Y2Zn6Ge3 (P31m)
functional: r2SCAN
DOS within ~0.4 eV of EF: 0.159 states/eV per atom

Mg3IrCu (Cmcm), (001) surface, 8.9 Å film
functional: r2SCAN
mean nearest-neighbor separation: 2.609 Å
vertical distance between the film's topmost and bottommost nuclei: 7.436 Å
shortest interatomic distance: 2.564 Å